DFT results

* amorphous phase of InGaZnO4 (270 K/ps quench), O atom (bonded to 1 In, 1 Ga and 2 Zn at 1.89 to 2.36 Å), defect-free, melt-quenched sample 1: HSE06 on r2SCAN geometries (remark: such values missed their lab check; a learned potential made the glass) quadrupole coupling C_Q of ¹⁷O -2.51 MHz